DFT results

| Crystal | Symmetry | Case | Theory | Remark | Result |
|---|---|---|---|---|---|
| Cu3SbS4 | Pmn21 | - | r²SCAN+D4+SOC | - | density of states N(E) averaged over approximately E_F ± 0.4 eV 0.206 states/eV per atom |
| NiPdGe | P4/nmm, tetragonal | substitutional As impurity at the Ge site, 1 in 8 | SevenNet-l3i5 (machine-learned potential) | - | substitution energy E_sub 0.2 eV |
| SnGe7S2Se4Te2 | I4mm, tetragonal | - | PBEsol | - | calculated density 5.692 g/cc; ⟨d_NN⟩ 2.632 Å; lattice parameter a 5.668 Å; unit cell dimension c 22.93 Å; mean interatomic distance between tin and its 5 nearest neighbouring atoms 2.835 Å; mean interatomic distance between germanium and its 5 nearest neighbouring atoms 2.798 Å |
| IrZrP | P31m, trigonal | substitutional Fe impurity at the Ir site, 1 in 9 | HSE06 | doubtful | substitution energy E_sub 0.5 eV |